Calculated properties

## NbICl3 in Immm
r²SCAN+rVV10 results
κph,a (300 K, r2SCAN BTE): 3.64 W/m·K
BTE-calculated b-direction phonon thermal conductivity κph at 300 K in r2SCAN: 0.63 W/m·K
lattice contribution to the c-axis thermal conductivity at 300 K from Boltzmann transport theory at the r2SCAN level: 0.41 W/m·K
mean free path above which phonons carry half of the heat at 300 K (Boltzmann transport, r²SCAN): 9.5 nm
Tr(κL)/3 of the isotopically pure material at 300 K (BTE, r2SCAN functional): 1.57 W/m·K
4-phonon to total scattering rate ratio for heat-carrying modes (phonon BTE, r2SCAN, 300 K): 25.8 %

## CsTe2O6 in R-3m
r2SCAN results
κph,a (300 K, r2SCAN BTE): 2.60 W/m·K
BTE-calculated b-direction phonon thermal conductivity κph at 300 K in r2SCAN: 2.60 W/m·K
lattice contribution to the c-axis thermal conductivity at 300 K from Boltzmann transport theory at the r2SCAN level: 2.43 W/m·K
mean free path above which phonons carry half of the heat at 300 K (Boltzmann transport, r²SCAN): 11.5 nm
Tr(κL)/3 of the isotopically pure material at 300 K (BTE, r2SCAN functional): 2.56 W/m·K
4-phonon to total scattering rate ratio for heat-carrying modes (phonon BTE, r2SCAN, 300 K): 13.9 %

## ordered Mg0.25Hg0.75S in P-43m, No. 215
r2SCAN results
κph,a (300 K, r2SCAN BTE): 0.63 W/m·K
BTE-calculated b-direction phonon thermal conductivity κph at 300 K in r2SCAN: 0.63 W/m·K
lattice contribution to the c-axis thermal conductivity at 300 K from Boltzmann transport theory at the r2SCAN level: 0.63 W/m·K
mean free path above which phonons carry half of the heat at 300 K (Boltzmann transport, r²SCAN): 14.7 nm
Tr(κL)/3 of the isotopically pure material at 300 K (BTE, r2SCAN functional): 0.64 W/m·K
4-phonon to total scattering rate ratio for heat-carrying modes (phonon BTE, r2SCAN, 300 K): 47.7 %

## cadmium metagermanate ilmenite
r2SCAN results
κph,a (300 K, r2SCAN BTE): 9.58 W/m·K
BTE-calculated b-direction phonon thermal conductivity κph at 300 K in r2SCAN: 9.58 W/m·K
lattice contribution to the c-axis thermal conductivity at 300 K from Boltzmann transport theory at the r2SCAN level: 7.31 W/m·K
mean free path above which phonons carry half of the heat at 300 K (Boltzmann transport, r²SCAN): 58.1 nm
Tr(κL)/3 of the isotopically pure material at 300 K (BTE, r2SCAN functional): 8.98 W/m·K
4ph share of heat-carrying phonon scattering at T = 300 K in r2SCAN: 6.6 %

## La4 O4 S2 Te1 in Amm2, No. 38
r2SCAN results
κph,a (300 K, r2SCAN BTE): 6.34 W/m·K
BTE-calculated b-direction phonon thermal conductivity κph at 300 K in r2SCAN: 6.64 W/m·K
lattice contribution to the c-axis thermal conductivity at 300 K from Boltzmann transport theory at the r2SCAN level: 3.11 W/m·K
mean free path above which phonons carry half of the heat at 300 K (Boltzmann transport, r²SCAN): 33.4 nm
Tr(κL)/3 of the isotopically pure material at 300 K (BTE, r2SCAN functional): 5.40 W/m·K
4-phonon to total scattering rate ratio for heat-carrying modes (phonon BTE, r2SCAN, 300 K): 4.6 %

## As6 O24 Sr1 Zr4 in R-3, No. 148
r2SCAN results
κph,a (300 K, r2SCAN BTE): 0.95 W/m·K
BTE-calculated b-direction phonon thermal conductivity κph at 300 K in r2SCAN: 0.95 W/m·K
lattice contribution to the c-axis thermal conductivity at 300 K from Boltzmann transport theory at the r2SCAN level: 0.89 W/m·K
mean free path above which phonons carry half of the heat at 300 K (Boltzmann transport, r²SCAN): 1.1 nm
Tr(κL)/3 of the isotopically pure material at 300 K (BTE, r2SCAN functional): 0.93 W/m·K
4-phonon to total scattering rate ratio for heat-carrying modes (phonon BTE, r2SCAN, 300 K): 28.8 %

## thortveitite-type indium disilicate
r2SCAN results
κph,a (300 K, r2SCAN BTE): 9.07 W/m·K
BTE-calculated b-direction phonon thermal conductivity κph at 300 K in r2SCAN: 7.71 W/m·K
lattice contribution to the c-axis thermal conductivity at 300 K from Boltzmann transport theory at the r2SCAN level: 10.57 W/m·K
mean free path above which phonons carry half of the heat at 300 K (Boltzmann transport, r²SCAN): 56.7 nm
Tr(κL)/3 of the isotopically pure material at 300 K (BTE, r2SCAN functional): 9.21 W/m·K
4-phonon to total scattering rate ratio for heat-carrying modes (phonon BTE, r2SCAN, 300 K): 12.7 %

## Mg3MoN4 in Pmn21
r2SCAN results
κph,a (300 K, r2SCAN BTE): 41.25 W/m·K
BTE-calculated b-direction phonon thermal conductivity κph at 300 K in r2SCAN: 33.99 W/m·K
lattice contribution to the c-axis thermal conductivity at 300 K from Boltzmann transport theory at the r2SCAN level: 43.06 W/m·K
mean free path above which phonons carry half of the heat at 300 K (Boltzmann transport, r²SCAN): 146.2 nm
Tr(κL)/3 of the isotopically pure material at 300 K (BTE, r2SCAN functional): 42.49 W/m·K
4-phonon to total scattering rate ratio for heat-carrying modes (phonon BTE, r2SCAN, 300 K): 2.5 %

## rock-salt barium polonide
r2SCAN results
κph,a (300 K, r2SCAN BTE): 5.59 W/m·K
BTE-calculated b-direction phonon thermal conductivity κph at 300 K in r2SCAN: 5.59 W/m·K
lattice contribution to the c-axis thermal conductivity at 300 K from Boltzmann transport theory at the r2SCAN level: 5.59 W/m·K
mean free path above which phonons carry half of the heat at 300 K (Boltzmann transport, r²SCAN): 31.2 nm
Tr(κL)/3 of the isotopically pure material at 300 K (BTE, r2SCAN functional): 5.60 W/m·K
4-phonon to total scattering rate ratio for heat-carrying modes (phonon BTE, r2SCAN, 300 K): 18.7 %

## Cd2 Ge1 Te4 in I-4, No. 82
r²SCAN+rVV10 results
κph,a (300 K, r2SCAN BTE): 3.15 W/m·K
BTE-calculated b-direction phonon thermal conductivity κph at 300 K in r2SCAN: 3.15 W/m·K
lattice contribution to the c-axis thermal conductivity at 300 K from Boltzmann transport theory at the r2SCAN level: 1.73 W/m·K
mean free path above which phonons carry half of the heat at 300 K (Boltzmann transport, r²SCAN): 45.7 nm
Tr(κL)/3 of the isotopically pure material at 300 K (BTE, r2SCAN functional): 2.73 W/m·K
4-phonon to total scattering rate ratio for heat-carrying modes (phonon BTE, r2SCAN, 300 K): 12.0 %

## SmTaO4 in P2/c
r2SCAN results
κph,a (300 K, r2SCAN BTE): 8.11 W/m·K
BTE-calculated b-direction phonon thermal conductivity κph at 300 K in r2SCAN: 5.79 W/m·K
lattice contribution to the c-axis thermal conductivity at 300 K from Boltzmann transport theory at the r2SCAN level: 8.23 W/m·K
mean free path above which phonons carry half of the heat at 300 K (Boltzmann transport, r²SCAN): 36.2 nm
Tr(κL)/3 of the isotopically pure material at 300 K (BTE, r2SCAN functional): 7.47 W/m·K
4-phonon to total scattering rate ratio for heat-carrying modes (phonon BTE, r2SCAN, 300 K): 4.0 %

## Ca4Al2Si2O11 in C2
r2SCAN results
κph,a (300 K, r2SCAN BTE): 3.76 W/m·K
BTE-calculated b-direction phonon thermal conductivity κph at 300 K in r2SCAN: 3.21 W/m·K
lattice contribution to the c-axis thermal conductivity at 300 K from Boltzmann transport theory at the r2SCAN level: 3.63 W/m·K
mean free path above which phonons carry half of the heat at 300 K (Boltzmann transport, r²SCAN): 9.6 nm
Tr(κL)/3 of the isotopically pure material at 300 K (BTE, r2SCAN functional): 3.50 W/m·K
4-phonon to total scattering rate ratio for heat-carrying modes (phonon BTE, r2SCAN, 300 K): 12.7 %